First-principles data

Mn at the Σ9 (114)[1-10] symmetric tilt grain boundary in bcc Mo, replacing Mo, 1.19 solute atoms per nm² by r²SCAN => closest Mn-Mo approach 2.46 Å, Q$_{Bader}$ of solute Mn -0.17 e, grain boundary expansion relative to the clean boundary, measured along the boundary normal -0.06 Å